DFT results

RPBE run on phosphorus solute at the Σ3[11̄0](111) symmetrical tilt grain boundary in body-centered cubic molybdenum, one solute atom per 0.69 nm² (remark: the same calculation in r2SCAN missed its lab check) finished: solute binding energy at the most stable site relative to a substitutional site in bulk Mo, negative if bound = -1.64 eV